Calculated properties

According to PET-OMat-S (machine-learned potential), a neutral vacant Ni site in NiFe in #166 (in the nickel-rich limit, using a cell of 32 atoms) has a formation enthalpy of 1.91 eV.
At the DFT (PBE) level, a neutral S-on-Cu antisite (next to 2 O) in Cu₈O₃S in #111 (24-atom supercell, elemental reference states) (remark: doubtful: it includes the strain energy of another functional's geometry) shows a formation enthalpy of 1.16 eV.
According to vdW-DF-cx, a neutral vacant Sr site in double perovskite Sr₂AlTaO₆ in #225 (40-atom supercell, elemental reference states) (remark: doubtful: it includes the strain energy of another functional's geometry) has a formation enthalpy of 9.32 eV.
According to PET-OMat-S (machine-learned potential), the neutral S self-interstitial in Li₂CuS₂ in #25 (30-atom supercell, elemental reference states) has a formation enthalpy of 0.34 eV.
At the DFT (PBE) level, a neutral Te-on-S antisite (site 3 of 3) in MoVS3Te in P3m1 (24-atom cell, from the pure elements) (remark: doubtful: it includes the strain energy of another functional's geometry) shows a formation enthalpy of 1.34 eV.
At the DFT (PBEsol) level, a neutral Ga-on-Al antisite (site 2 of 3) in ordered Ga₀.₅Al₁.₅O₃ in #146 (70-atom supercell, elemental reference states) (remark: doubtful: it includes the strain energy of another functional's geometry) shows a formation enthalpy of 2.88 eV.
According to SCAN, a neutral vacant Al site (site 3 of 3) in Al₂O₃ in #148 (in the aluminum-rich limit, using a cell of 40 atoms) (remark: doubtful: it includes the strain energy of another functional's geometry) has a formation enthalpy of 11.67 eV.
At the DFT (r2SCAN) level, a neutral vacant Sb site in marcasite-type RuSb₂ in #58 (in the antimony-rich limit, using a cell of 24 atoms) shows a formation enthalpy of 3.29 eV.
According to DFT (PBE), a neutral Cu interstitial in Si6C5Ge in Cm (24-atom cell, from the pure elements) has a formation enthalpy of 3.60 eV.
At the PET-MAD-S 1.6 (machine-learned potential) level, a neutral vacant As site in Zr₅Bi₃As in #193 (36-atom supercell, elemental reference states) shows a formation enthalpy of 1.58 eV.
According to rVV10, the neutral O self-interstitial in ordered KTa₀.₅Nb₀.₅O₃ in #38 (30-atom supercell, elemental reference states) (remark: doubtful: it includes the strain energy of another functional's geometry) has a formation enthalpy of 1.73 eV.
According to SevenNet-0 (machine-learned potential), a neutral interstitial O atom in MoSi2-type Hf₂Cu in #139 (in the copper-rich limit, using a cell of 27 atoms) has a formation enthalpy of -2.58 eV.
At the DFT (r2SCAN) level, a neutral interstitial Cu atom in Na₃Cl₂Br in #187 (24-atom supercell, elemental reference states) (remark: doubtful: it includes the strain energy of another functional's geometry) shows a formation enthalpy of 3.85 eV.
According to DFT (PBE), a neutral interstitial H atom in ordered Ge₀.₅Si₂.₅N₄ in #166 (28-atom supercell, elemental reference states) (remark: doubtful: it includes the strain energy of another functional's geometry) has a formation enthalpy of 3.22 eV.
According to DFT (PBEsol), a neutral interstitial H atom in Ag₂CuAl₃ in #156 (24-atom supercell, elemental reference states) (remark: doubtful: it includes the strain energy of another functional's geometry) has a formation enthalpy of 0.56 eV.
At the DFT (PBE) level, a neutral vacant Co site (site 1 of 2) in FeCo₂Ni in #119 (32-atom supercell, elemental reference states) (remark: doubtful: it includes the strain energy of another functional's geometry) shows a formation enthalpy of 1.65 eV.
According to DFT (PBE), a neutral vacant Li site in ordered Li₀.₅Na₀.₅AgO in #15 (24-atom supercell, elemental reference states) has a formation enthalpy of 3.55 eV.
According to PBE+D3(BJ), a neutral Se-on-Mo antisite (next to 6 S) in WMo3S4Se4 in P3m1 (36-atom cell, from the pure elements) has a formation enthalpy of 5.55 eV.
At the DFT (PBEsol) level, a neutral H interstitial in monoclinic ZrO2 in P21/c (24-atom cell, Zr-rich) (remark: doubtful: it includes the strain energy of another functional's geometry) shows a formation enthalpy of 1.75 eV.
At the PET-OMat-S (machine-learned potential) level, a neutral Si vacancy in B20 MnSi in P213 (32-atom cell, Mn-rich) shows a formation enthalpy of 1.73 eV.
According to DFT (PBE), a neutral vacant As site (next to 4 In) in ordered In₀.₇₅Ga₀.₂₅P₀.₅As₀.₅ in #38 (32-atom supercell, elemental reference states) (remark: doubtful: it includes the strain energy of another functional's geometry) has a formation enthalpy of 1.42 eV.
According to DFT-LDA, a neutral vacant Ga site in GaIn₂P₂As in #156 (24-atom supercell, elemental reference states) (remark: doubtful) has a formation enthalpy of 3.38 eV.
According to DFT (r2SCAN), a neutral interstitial F atom in 2H-AlP (in the phosphorus-rich limit, using a cell of 36 atoms) has a formation enthalpy of -1.99 eV.
According to PET-OMat-S (machine-learned potential), a neutral vacant As site in WZ AlAs (in the arsenic-rich limit, using a cell of 48 atoms) has a formation enthalpy of 3.72 eV.
At the PET-MAD-S 1.6 (machine-learned potential) level, a neutral Sn-on-Nb antisite in A15 Nb3Sn in Pm-3n (32-atom cell, Sn-rich) shows a formation enthalpy of 0.58 eV.
According to DFT (r2SCAN), a neutral vacant K site in KPt₂S₃ in #166 (24-atom supercell, elemental reference states) has a formation enthalpy of 3.28 eV.
According to DFT-LDA, a neutral vacant Sc site (site 2 of 2) in YSc₂AlN₄ in #160 (32-atom supercell, elemental reference states) has a formation enthalpy of 10.33 eV.
At the DFT (PBE) level, a neutral vacant P site (next to 2 Ga and 2 In) in ordered In₀.₂Ga₀.₈P in #44 (30-atom supercell, elemental reference states) shows a formation enthalpy of 2.48 eV.
At the DFT (PBEsol) level, a neutral vacant Zn site (site 2 of 3) in ordered Cd₀.₄Zn₀.₆S₀.₆Te₀.₄ in #160 (30-atom supercell, elemental reference states) shows a formation enthalpy of 3.04 eV.
According to DFT (PBEsol), a neutral vacant As site in GaAs (in the gallium-rich limit, using a cell of 32 atoms) has a formation enthalpy of 2.69 eV.
At the r²SCAN+D3(BJ)-ATM level, a neutral S vacancy (site 2 of 4) in MoW3S8 in Imm2 (24-atom cell, from the pure elements) (remark: doubtful: it includes the strain energy of another functional's geometry) shows a formation enthalpy of 3.41 eV.
According to rev-vdW-DF2, a neutral vacant B site (site 1 of 2) in BN in #187 (in the nitrogen-rich limit, using a cell of 48 atoms) has a formation enthalpy of 7.30 eV.